DFT results

reaction Ir(C2H4)2(acac)* → Ir(CH3C(O)CC(CH3)O)(C2H4)2* + H* on Ir(111) precovered with 7.4 O per nm², 1.61 nm² cell, acac: acetylacetonate by harmonic transition-state theory on rev-vdW-DF2 (remark: this method missed its lab check on clean surfaces' barriers; may be too fast, as any rise to the separated fragments isn't counted) -> log10 of the rate constant of the forward reaction in s⁻¹ at 200 °C 0.6, log10 of the rate constant of the forward reaction in s⁻¹ at 300 °C 3.0, log10 of the rate constant of the forward reaction in s⁻¹ at 400 °C 4.7, common logarithm of the reaction probability per surface collision from the gas phase at 300 °C, layer blocking not included -4.5
the reaction Ni(tmeda)Cl2* + Al(N(CH3)2)2* → Ni(tmeda)Cl* + Al(N(CH3)2)2Cl* on Al-terminated NiAl(100), tmeda: tetramethylethylenediamine by harmonic transition-state theory on optB88-vdW//rev-vdW-DF2 (remark: the same calculation in rev-vdW-DF2 missed its lab check on barriers; the barrier may be far too high, as the path may not begin at the reactant's lowest pose) -> log10 of the forward rate constant in s⁻¹ at 200 °C, per site at unit coverages 0.9, log10 of the forward rate constant in s⁻¹ at 300 °C, per site at unit coverages 3.2, log10 of the forward rate constant in s⁻¹ at 400 °C, per site at unit coverages 4.8, 300 °C reverse rate constant per site at unit coverages, log10(k/s⁻¹) -1.3
the reaction CH2NH* → CH2N* + H* on Al-terminated Ni2Al3(10-11) by harmonic transition-state theory on optB88-vdW//rev-vdW-DF2 (remark: the same calculation in rev-vdW-DF2 missed its lab check on barriers; the surface itself rearranges) -> log10 of the rate constant of the forward reaction in s⁻¹ at 200 °C -1.9, log10 of the rate constant of the forward reaction in s⁻¹ at 300 °C 0.8, log10 of the rate constant of the forward reaction in s⁻¹ at 400 °C 2.7, 300 °C reverse rate constant per site at unit coverages, log10(k/s⁻¹) -1.9, log10 of the reactive uptake coefficient per gas-surface collision at T = 300 °C 0.0
Ni–CH$_{3}$N(CH$_{3}$)CH$_{2}$CHN(CH$_{3}$)CH$_{3}$ bond cleavage in adsorbed Ni(CH$_{3}$N(CH$_{3}$)CH$_{2}$CHN(CH$_{3}$)CH$_{3}$) on Ni(111), with both fragments staying adsorbed by harmonic transition-state theory on rev-vdW-DF2 (remark: this method missed its lab check on barriers) -> log10 of the rate constant of the forward reaction in s⁻¹ at 200 °C 1.4, log10 of the rate constant of the forward reaction in s⁻¹ at 300 °C 3.1, log10 of the rate constant of the forward reaction in s⁻¹ at 400 °C 4.3, 300 °C reverse rate constant per site at unit coverages, log10(k/s⁻¹) 7.7
the reaction Al(CH3)3Cl* + Rh(CO)2* → Al(CH3)2Cl* + Rh(CH3)(CO)2* on Rh(100) by harmonic transition-state theory on rev-vdW-DF2 (remark: this method missed its lab check on barriers; the path may rise further; a lower minimum lies just before the saddle; only an estimate, as no saddle converged; further bonds break past the saddle) -> log10 of the forward rate constant in s⁻¹ at 200 °C, per site at unit coverages 8.8, log10 of the forward rate constant in s⁻¹ at 300 °C, per site at unit coverages 9.4, log10 of the forward rate constant in s⁻¹ at 400 °C, per site at unit coverages 9.8
reaction NiCp2* → Ni(cyclo[CCHCHCHCH])(Cp)* + H* on Ni/Si-terminated NiSi(111) precovered with 2.6 N(CH3)2 per nm², A = 1.54 nm² by harmonic transition-state theory on RPBE//rev-vdW-DF2 (remark: may be too fast, as any rise to the separated fragments isn't counted; the reactant is unbound in this method, so this means little) -> log10 of the rate constant of the forward reaction in s⁻¹ at 200 °C 6.6, log10 of the rate constant of the forward reaction in s⁻¹ at 300 °C 7.9, log10 of the rate constant of the forward reaction in s⁻¹ at 400 °C 8.8
the reaction H2O* → OH* + H* on Mo(321) precovered with 3.6 N(CH3)2 per nm², 1.11 nm² cell by harmonic transition-state theory on rev-vdW-DF2 (remark: this method missed its lab check on clean surfaces' barriers) -> log10 of the rate constant of the forward reaction in s⁻¹ at 200 °C 11.3, log10 of the rate constant of the forward reaction in s⁻¹ at 300 °C 11.6, log10 of the rate constant of the forward reaction in s⁻¹ at 400 °C 11.8, 300 °C reverse rate constant per site at unit coverages, log10(k/s⁻¹) -4.5
reaction Ru(C6H6)(chd)* → Ru(cyclo[CH2CHCHCHCHCH])(C6H6)* + H* on Al-terminated RuAl(100) precovered with 4.3 C2H5 per nm², 1.61 nm² cell, chd: 1,3-cyclohexadiene by harmonic transition-state theory on RPBE//rev-vdW-DF2 (remark: may be too fast, as any rise to the separated fragments isn't counted; the reactant is unbound in this method, so this means little) -> log10 of the rate constant of the forward reaction in s⁻¹ at 200 °C -1.5, log10 of the rate constant of the forward reaction in s⁻¹ at 300 °C 0.9, log10 of the rate constant of the forward reaction in s⁻¹ at 400 °C 2.6